Formula & Space group & Case & Method & Remark & Result & experimental value \\
\hline
CsCl-type caesium auride & Pm-3m, #221 & under 2 GPa & PBE & - & reciprocal of the direction-averaged inverse hole effective mass 0.145 m₀ & - \\
L10 AuCu & P4/mmm & +2% biaxial strain in the (001) plane & EAM (force field) & - & E$_{strained}$ − E$_{unstrained}$ 1.520 meV atom⁻¹; average in-plane stress (σ$_{xx}$ + σ$_{yy}$)/2 (tensile > 0) 0.738 GPa & - \\
La2Ti2O7 & Cmc21 & -3.6% uniaxial strain along [010] & PBEsol & - & lattice parameter a 3.926 Å; unit-cell edge length b 24.52 Å; c 5.567 Å; density 6.018 g/cm³; average distance from each atom to its closest neighbor 1.965 Å; shortest O–X distance (X in the first shell) 1.777 Å & unstrained La2Ti2O7 (monoclinic layered perovskite, P21): density 5.78 g/cm³ (theoretical density from unit cell) \\
18H-carborundum & - & - & PBEsol & - & calculated minimum direct band gap 3.007 eV & SiC (cubic, F-43m): smallest direct gap 6.0 eV (300 K) \\
NaLaHfSnO$_6$ & I-4, #82 & uniaxial [110] strain of -1.6% & PBE0@PBE & - & calculated electronic band gap 7.03 eV & - \\
ordered Hf$_{0.25}$Ti$_{0.75}$O$_2$ & C222, #21 & -3% (100) biaxial strain & LDA & - & calculated minimum direct band gap 2.080 eV & - \\
Ba2CaSnH8 & P4mm & - & PBE+D3 & doubtful: it includes the strain energy of another functional's geometry & heat of formation -0.33 eV atom⁻¹ & - \\
ScPb$_2$SbO$_6$ & Fm-3m, #225 & - & PBE & doubtful & reciprocal of the direction-averaged inverse hole effective mass 1.595 m₀ & - \\
CuPt-ordered In2PAs & R3m & - & LDA & - & elastic constant C$_{44}$ 26.79 GPa; ν$_H$ 0.294; empirically predicted hardness H$_V$ 4.612 GPa; isotropic aggregate V$_P$ 4.458 km/s; transverse sound velocity v$_t$ of the polycrystalline aggregate 2.408 km/s; Debye temperature Θ$_D$ from the average sound velocity 268.6 K & - \\
PdPtGe & Pm & - & rSCAN & doubtful: it includes the strain energy of another functional's geometry & heat of formation -0.45 eV atom⁻¹ & - \\
Fe$_9$PtPd$_2$ & Cmmm, #65 & [100]–[010] shear strain: +3.6% & PBEsol & - & net spin moment 2.06 μB per atom & - \\
ordered HfS$_{1.2}$Se$_{0.8}$ & P3m1, #156 & - & PET-MAD-S 1.6+D3(BJ) (machine-learned potential) & - & cell volume per atom 23.4 A^3/atom & - \\
PbSrTi2O6 & P4mm & - & PBE & - & frequency of the lowest Γ-point optical mode (negative values denote imaginary frequencies) -48.74 cm-1; mean high-frequency relative permittivity 6.541; long-wavelength index of refraction (isotropic average) 2.558; optical anisotropy Δn (n$_e$ − n$_o$) -0.182 & Pb0.5Sr0.5TiO3 (alloy): refractive index 2.27 (film, at 532 nm) \\
WMo$_2$Si$_6$ & C222, #21 & (010) biaxial strain, ε$_∥$ = +1%, ε$_⊥$ = 0 & PBEsol & - & average distance from each atom to its closest neighbor 2.574 Å; shortest Si–X distance (X in the first shell) 2.563 Å; longest Si bond length in the first coordination shell 2.691 Å & - \\
SnSi$_2$O$_6$ & C222, #21 & uniaxial [010] strain of +2.4% & rigid-ion Morse (force field) & - & E$_{strained}$ − E$_{unstrained}$ 2.102 meV atom⁻¹; uniaxial tensile stress (negative in compression) 1.747 GPa & - \\
ThCr$_2$Si$_2$ & I4/mmm, #139 & +1% (001) biaxial strain & PBEsol & - & lattice parameter a 4.067 Å; c 10.25 Å; density 7.682 g/cm³; average distance from each atom to its closest neighbor 2.571 Å; shortest Th–X distance (X in the first shell) 3.127 Å; longest Th bond length in the first coordination shell 3.271 Å & unstrained ThCr2Si2 (ThCr2Si2 type, I4/mmm): a = 4.043, c = 10.577 Å (X-ray diffraction), density 7.53 g/cm³ (X-ray density, X-ray diffraction) \\
MgGeZn2O4 & Cm & - & MACE-MPA-0 (machine-learned potential) & - & incompressibility 87 GPa & - \\
Hf$_2$NbN$_3$ & P-3m1, #164 & in the unit cell of Hf$_2$ZrN$_3$ & PBE & - & calculated electronic band gap 0.00 eV & - \\
ordered In$_{0.5}$Ga$_{0.5}$As & P3m1, #156 & - & PBEsol & - & density 5.456 g/cm³; average distance from each atom to its closest neighbor 2.503 Å; lattice parameter a 4.142 Å; c 6.848 Å; mean bond length between the As site and its 4 nearest neighbours 2.549 Å & - \\
ordered W$_{0.5}$Mo$_{0.5}$SSe & P-6m2, #187 & - & r²SCAN+D3(BJ) & - & cell volume per atom 19.2 A^3/atom & - \\
In$_3$AlP$_3$Bi & Amm2, #38 & - & LDA & - & heat of formation -0.02 eV atom⁻¹ & - \\
SnSeTe & P6$_3$mc, #186 & - & LDA & - & electronic density of states near the Fermi level (within about 0.2 eV) 0.624 states/eV per atom & - \\
CaH$_{12}$O$_6$I$_2$ & P321, #150 & in the unit cell of CaH$_{12}$O$_6$Br$_2$ & LDA & - & electron effective mass m* 0.38 m₀ & - \\
Hf$_7$V & P-6m2, #187 & -1% (0001) biaxial strain & PET-OMAD-S (machine-learned potential) & - & cell volume per atom 20.4 A^3/atom & - \\